Simulation summary

rVV10 predicts that Sn₂TeSe₆ in C2/m, no. 12 has a cell volume per atom of 27.9 Å^3/atom.
DFT-PBEsol predicts that Cr₃Rh₇ in C2/m, no. 12 (remark: not the ground state) has a cell volume per atom of 13.0 Å^3/atom.